When ErIr₂Si₂ in No. 139 is calculated with DFT (r2SCAN), the formation energy is -1.2 eV atom⁻¹. We ran r2SCAN+rVV10 on MoSi₂N₄ in No. 194 and found that its formation energy is -1.2 eV atom⁻¹. When Na₂SrAs₂ in No. 139 is calculated with HSEsol, the formation energy is -0.7 eV atom⁻¹. We ran r2SCAN+rVV10 on stannite Cu2CdSnSe4 in I-42m and found that its formation energy is -0.4 eV atom⁻¹. We ran r2SCAN+rVV10 on Cs₂KYBr₆ in No. 14 and found that its formation energy is -2.1 eV atom⁻¹. When zinc-blende LiI in F-43m is calculated with DFT (PBE), the formation energy is -1.2 eV atom⁻¹. Experimentally, LiI (NaCl type, Fm-3m) has a formation enthalpy of -64.6 kcal/mol (298 K). When CdHfBr₆ in No. 148 is calculated with HSE06+D3, the formation energy is -1.3 eV atom⁻¹. When Lu₂NiGe₆ in No. 38 is calculated with DFT (r2SCAN), the formation energy is -0.5 eV atom⁻¹. When SrPb3 in Pm-3m is calculated with r2SCAN+rVV10, the formation energy is -0.5 eV atom⁻¹. When Au₂PdSn in No. 59 is calculated with DFT (r2SCAN), the formation energy is -0.2 eV atom⁻¹. We ran r2SCAN+U on Li₃Co₂Fe₂O₈ in No. 12 and found that its formation energy is -1.6 eV atom⁻¹. When SbO₂F in No. 62 is calculated with DFT (r2SCAN), the formation energy is -1.7 eV atom⁻¹. We ran DFT (r2SCAN) on Cs2TlSbF6 in Fm-3m and found that its formation energy is -2.5 eV atom⁻¹. We ran DFT (r2SCAN) on CaAg2Ge2 in I4/mmm and found that its formation energy is -0.3 eV atom⁻¹. We ran BEEF-vdW on Mn₂MoAl in No. 225 and found that its formation energy is -0.2 eV atom⁻¹. We ran DFT (r2SCAN) on TiIrP in F-43m and found that its formation energy is -1.1 eV atom⁻¹. When Sc₂CuAl₃ in No. 194 is calculated with DFT (r2SCAN), the formation energy is -0.5 eV atom⁻¹. When Ra4BaO5 in P63/mmc is calculated with DFT (r2SCAN), the formation energy is -2.6 eV atom⁻¹. We ran DFT (r2SCAN) on Y₅CAs₃ in No. 193 and found that its formation energy is -1.2 eV atom⁻¹. When Li₂PbO₂ in No. 12 is calculated with DFT (r2SCAN), the formation energy is -1.6 eV atom⁻¹. When LiMg₂MnO₄ in No. 64 is calculated with DFT (PBE), the formation energy is -2.3 eV atom⁻¹. We ran r2SCAN+rVV10 on Tl₂SiO₃ in No. 12 and found that its formation energy is -1.8 eV atom⁻¹. Experimentally, Tl2SiO3 (phase not stated) has a formation enthalpy of -265 kcal/mol (298 K). We ran DFT (PBE) on MgPd in No. 123 and found that its formation energy is -0.7 eV atom⁻¹. We ran DFT (r2SCAN) on Zr₃N₃SF in No. 63 and found that its formation energy is -2.2 eV atom⁻¹. We ran DFT (PBE) on Tb2O2Te in I4/mmm and found that its formation energy is -2.9 eV atom⁻¹. When GaSbO₄ in No. 109 is calculated with HSEsol, the formation energy is -1.7 eV atom⁻¹. We ran DFT (r2SCAN) on Rb₂VOF₄ in No. 99 and found that its formation energy is -3.1 eV atom⁻¹. We ran DFT (r2SCAN) on ZnFe₄N₅ in No. 82 and found that its formation energy is -0.1 eV atom⁻¹. When BiAsO₄ in No. 141 is calculated with DFT (PBE), the formation energy is -1.3 eV atom⁻¹. In the lab, BiAsO4 (phase not stated) shows a formation enthalpy of -795.21 kJ/mol, or -1.3736 eV/atom (298.15 K). When Li₈Sb₂O₈(O₂) in No. 7 is calculated with DFT (r2SCAN), the formation energy is -1.9 eV atom⁻¹. We ran hybrid DFT (HSE06) on CaMg₂F₆ in No. 162 and found that its formation energy is -3.8 eV atom⁻¹. We ran DFT (PBE) on BaMn₂GeAs in No. 123 and found that its formation energy is -0.5 eV atom⁻¹.